Crystal  Symmetry  Case  Method  Remark  Additional thermal resistivity at room temperature [m K/kW]
beta-Si3N4  P6_3/m, hexagonal  interstitial gold atom, defects of charge +1 at 1×10²⁰ cm⁻³, no scattering by free electrons or holes, mean over crystal directions  PBEsol (partly with r²SCAN force constants) + T-matrix and Boltzmann transport  the same calculation in r2SCAN missed its lab check on dopants that give free carriers; the defect's scattering is probably a little low; this method makes the pure crystal's conductivity far too high  4.2